First-principles data

At the r2SCAN+rVV10 level, C12H8Ca2O6 (space group P21/c) shows an EFG Vzz (Ca) of 3.53 ×10²¹ V/m², a Ca-site field-gradient asymmetry parameter of 0.70, a modulus of the calcium nuclear quadrupole coupling e²Qq/h of 3.48 MHz and a maximum calcium nuclear quadrupole resonance (NQR) frequency of 0.707 MHz. According to DFT-r2SCAN, MgFe22B6 (space group Fm-3m) has an EFG Vzz (Mg) of 0.00 ×10²¹ V/m², an EFG Vzz (B) of 0.36 ×10²¹ V/m², a B-site field-gradient asymmetry parameter of 0.00, a modulus of the boron nuclear quadrupole coupling e²Qq/h of 0.350 MHz and a maximum boron nuclear quadrupole resonance (NQR) frequency of 0.175 MHz.